NaCuSc2Te4 (space group P4/mmm) / AM05 / lowest optical phonon at the zone centre (negative if imaginary): -59.19 cm⁻¹
Cd (space group Fm-3m) / r²SCAN / density of states within about 0.2 eV of the Fermi level: 0.350 states/eV per atom
Hf3Se5Te, 2D form, in-plane strain: +2.4%, biaxial / GGA-PBE / energy relative to the unstrained cell: 10.74 meV/atom / mean in-plane stress, positive in tension: 1.688 N/m
Li2InPb (space group P63/mmc) / GGA-PBEsol / density: 5.768 g/cm³ / mean distance to the nearest neighbour: 2.872 Å / lattice constant a: 5.101 Å / lattice constant c: 8.584 Å / mean distance from the In site to its 9 nearest neighbours: 3.168 Å